r2SCAN+rVV10 run on C4H4CoN2O6V2 in C2/c, #15 finished: frequency-pressure slope of the highest phonon mode = 8.6 cm-1/GPa, γi of the highest-frequency mode = 0.14, lowest mode gamma of vibrations at 50 cm-1 or higher = -0.3, volumetric elastic modulus = 50 GPa
r2SCAN run on Sr2Cu2CoO2S2 in I4/mmm, #139 (remark: In frozen waves, with the same functional and other k-points, the mode nearest to the one at 323 cm⁻¹ lies at 338, so that frequency is doubtful) finished: frequency-pressure slope of the highest phonon mode = 9.2 cm-1/GPa, γi of the highest-frequency mode = 1.42, lowest mode gamma of vibrations at 50 cm-1 or higher = 0.69, volumetric elastic modulus = 86 GPa